KYIn₂I₂Cl₄ (P1); PET-OMAD-S (machine-learned potential); bulk modulus K: 9 GPa